First-principles data

compound	space group	system	theory	remark	result	measured
HfCo$_2$Si$_2$	No. 139	-	DFT (PBEsol)	-	elastic Debye temperature 502.2 K	-
PbSiGe$_2$	No. 115	on the lattice of SnSiGe2	DFT-LDA	-	density of states within about 0.2 eV of the Fermi level 0.071 states/eV per atom	-
half-Heusler TiRhSb	F-43m	-	DFT-LDA	without LO-TO splitting	top optical phonon 239 cm-1	-
zinc-blende ZnO	-	-4.5% uniaxial strain along [111]	DFT (PBEsol)	-	shear modulus (Hill average) 37.08 GPa; Young's modulus (Hill average) 103.0 GPa; energy relative to the unstrained cell 12.73 meV/atom; uniaxial stress, positive in tension -6.819 GPa; Poisson's ratio (Hill average) 0.389	unstrained ZnO (P63mc): Young's modulus 120 GPa (303 K), Poisson's ratio 0.36 (polycrystal, 298 K); unstrained ZnO (wurtzite, P63mc): shear modulus 45 GPa